Simulation summary

Crystal; Symmetry; Case; Functional; Remark; Result
B20 CoSi; -; +1.5% uniaxial deformation along [111]; vdW-DF2; -; volume 11.6 Å3/atom
Al3 Ru1 Si2 Y3; P-62m, #189; -; SG4; without LO-TO splitting; top zone-centre optical mode 352 cm-1